Within r²SCAN on r²SCAN+rVV10 geometries, a surface Mo atom (bonded to 2 O and 10 Mo, and to Cl of the adsorbate; 1.1 Å below the adsorbate-free surface's top heavy atom; one of 2 alike) beside the adsorbed product of the step TiCl4 → TiCl3* + Cl* on O(2×1)/Mo(110) with threefold-hollow adsorption at θ_O = 0.5 (at a coverage of 0.89/nm²) (remark: the product may have lower forms) is found to have an initial-state Bader charge of Mo (no core hole) of 0.71 e and a Bader charge on Mo in the core-hole state, including the charge of the hole of 0.24 e.